Calculated properties

DFT-PBE predicts that HfSnSiO₆ (P222₁) (P2221 order with 100% unlike pairs) has a relative energy vs. P2 ordering of 1.074 meV atom⁻¹.